Simulation summary

tetragonal FeCrTeO₆ [P4₂nm, #102]; r2SCAN+U; average volume per atom 10.6 Å3/atom
tetragonal Y₂MnRh₅B₂ (310) [P4/mbm, #127]; r²SCAN; γ_surf 2.10 J/m²
triclinic Na₂Ca₆Mn₈H₃Si₁₅BO₄₅ (1-10) [P1, #1]; r2SCAN+U; γ_surf 0.83 J/m²
hexagonal CaPd₅ (21-31) [P6/mmm, #191]; r²SCAN; γ_surf 1.45 J/m²
tetragonal MgAu₃ [I4/mmm, #139]; r²SCAN; E_f -0.40 eV per atom
tetragonal Zr₃Ge₂O₁₀ (121) [I4₁/a, #88]; r²SCAN; γ_surf 1.47 J/m²
Lu3ZnPO3F2 [R-3m]; G0W0 with spin-orbit coupling; calculated band gap 2.29 eV
monoclinic MgCdBe₂S₄ [P2₁, #4], carriers: electrons; HSE06 with spin-orbit coupling where it matters, over all directions; average electron effective mass 0.37 m0